Q: What does r2SCAN and r2SCAN+rVV10 give for monoclinic hafnium tetraiodide [C2/c, no. 15]?
A: The maximum polar LO phonon wavenumber is 201 cm⁻¹.

Q: What does r2SCAN+U and HSE06 give for monoclinic CrCsP2O7 [P21/c, no. 14]?
A: The maximum polar LO phonon wavenumber is 1274 cm⁻¹.

Task: estimate the DFT (r2SCAN) result for monoclinic potassium ditungstate [P21/c, no. 14].
Answer: maximum polar LO phonon wavenumber 927 cm⁻¹

Q: What does DFT (r2SCAN) give for orthorhombic Na3La2B3O9 [Amm2, no. 38]?
A: The maximum polar LO phonon wavenumber is 1381 cm⁻¹.

Q: What does DFT (r2SCAN) give for monoclinic NbCa7Si4O17F [Pc, no. 7]?
A: The maximum polar LO phonon wavenumber is 1075 cm⁻¹.

Q: What does DFT (r2SCAN) give for Mg3ZnO4 [Pm-3m]?
A: The maximum polar LO phonon wavenumber is 675 cm⁻¹.

Task: estimate the r2SCAN and r2SCAN+rVV10 result for vacancy-ordered double perovskite cesium hexabromoplatinate [Fm-3m, no. 225].
Answer: maximum polar LO phonon wavenumber 233 cm⁻¹

Task: estimate the DFT (r2SCAN) result for rhombohedral CdHgO2 [R-3m, no. 166].
Answer: maximum polar LO phonon wavenumber 706 cm⁻¹

Task: estimate the r2SCAN and HSE06 result for monoclinic gadolinium zirconate [C2/m, no. 12].
Answer: maximum polar LO phonon wavenumber 893 cm⁻¹

Task: estimate the DFT (r2SCAN) result for cubic Mg4P6N12Se [I-43m, no. 217].
Answer: maximum polar LO phonon wavenumber 1173 cm⁻¹

Q: What does r2SCAN and r2SCAN+rVV10 give for hexagonal Sn2CaP2 [P63/mmc, no. 194] (remark: has imaginary modes)?
A: The maximum polar LO phonon wavenumber is 333 cm⁻¹.

Q: What does DFT (r2SCAN) give for monoclinic ZrNa2Se3 [C2/m, no. 12]?
A: The maximum polar LO phonon wavenumber is 260 cm⁻¹.

Q: What does DFT (r2SCAN) give for cubic Bi5La3O12 [I-43m, no. 217]?
A: The maximum polar LO phonon wavenumber is 631 cm⁻¹.

Q: What does DFT (r2SCAN) give for cubic AlGa3P4 [P-43m, no. 215]?
A: The maximum polar LO phonon wavenumber is 457 cm⁻¹.

Task: estimate the r2SCAN+U and HSE06 result for cubic MnSr6O8 [Fm-3m, no. 225].
Answer: maximum polar LO phonon wavenumber 525 cm⁻¹

Q: What does DFT (r2SCAN) give for tetragonal CsPO2N2H4 [P43212, no. 96]?
A: The maximum polar LO phonon wavenumber is 3480 cm⁻¹.

Task: estimate the r2SCAN and r2SCAN+rVV10 result for monoclinic Li2C5O5·2H2O [C2/c, no. 15].
Answer: maximum polar LO phonon wavenumber 3568 cm⁻¹

Q: What does r2SCAN+U and HSE06 give for KMnCl3 [P4/mbm]?
A: The maximum polar LO phonon wavenumber is 292 cm⁻¹.

Q: What does DFT (r2SCAN) give for SrZnHf2N4 [Cmcm]?
A: The maximum polar LO phonon wavenumber is 788 cm⁻¹.

Q: What does DFT (r2SCAN) give for orthorhombic rubidium perbromate [Pnma, no. 62]?
A: The maximum polar LO phonon wavenumber is 931 cm⁻¹.

Task: estimate the DFT (r2SCAN) result for TiCoBi [F-43m].
Answer: maximum polar LO phonon wavenumber 299 cm⁻¹

Task: estimate the r2SCAN and r2SCAN+rVV10 result for triclinic NbBiF10 [P-1, no. 2].
Answer: maximum polar LO phonon wavenumber 771 cm⁻¹

Q: What does r2SCAN and r2SCAN+rVV10 give for monoclinic SnBF5 [Cc, no. 9]?
A: The maximum polar LO phonon wavenumber is 1213 cm⁻¹.

Task: estimate the r2SCAN and HSE06 result for monoclinic Fe2TlS3 [P21/m, no. 11].
Answer: maximum polar LO phonon wavenumber 408 cm⁻¹

Q: What does r2SCAN and r2SCAN+rVV10 give for Ge2TeS2 [Cc]?
A: The maximum polar LO phonon wavenumber is 417 cm⁻¹.

Q: What does DFT (r2SCAN) give for rhombohedral AgY2F7 [R-3m, no. 166]?
A: The maximum polar LO phonon wavenumber is 575 cm⁻¹.

Task: estimate the r2SCAN+U and PBEsol+U result for monoclinic Fe2O5P [C2/c, no. 15].
Answer: maximum polar LO phonon wavenumber 1095 cm⁻¹

Task: estimate the r2SCAN+U and HSE06 result for triclinic silver manganese phosphate [P-1, no. 2].
Answer: maximum polar LO phonon wavenumber 1146 cm⁻¹

Task: estimate the DFT (r2SCAN) result for orthorhombic Sr4CN4 [Pnma, no. 62].
Answer: maximum polar LO phonon wavenumber 2059 cm⁻¹

Task: estimate the r2SCAN and r2SCAN+rVV10 result for tetragonal TiAg2Cs2S4 [P42/mcm, no. 132].
Answer: maximum polar LO phonon wavenumber 431 cm⁻¹

Q: What does r2SCAN+U and HSE06 give for monoclinic Tl2Ni(SO4)2·6H2O [P21/c, no. 14]?
A: The maximum polar LO phonon wavenumber is 3518 cm⁻¹.

Q: What does DFT (r2SCAN) give for orthorhombic RhAsS [Pca21, no. 29]?
A: The maximum polar LO phonon wavenumber is 386 cm⁻¹.